Simulation summary

HSE06 + SOC run on junction between Al0.375Ga0.625As0.5625Sb0.4375 and GaAs1−xSbx (x = 0.25) (substrate: InP(001)) finished: conduction-band edge of GaAs0.75Sb0.25 above that of Al0.375Ga0.625As0.5625Sb0.4375 = -0.485 eV, valence-band edge of Al0.375Ga0.625As0.5625Sb0.4375 above that of GaAs0.75Sb0.25 = -0.131 eV, computed bandgap of Al0.375Ga0.625As0.5625Sb0.4375 = 1.216 eV, computed bandgap of GaAs0.75Sb0.25 = 0.600 eV
HSE06 + SOC run on junction between InxGa1−xP (x = 0.9375) and InxAl1−xAs (x = 0.625) (substrate: InP(001)) finished: conduction-band edge of In0.625Al0.375As above that of In0.9375Ga0.0625P = 0.047 eV, valence-band edge of In0.9375Ga0.0625P above that of In0.625Al0.375As = -0.264 eV, computed bandgap of In0.9375Ga0.0625P = 1.365 eV, computed bandgap of In0.625Al0.375As = 1.149 eV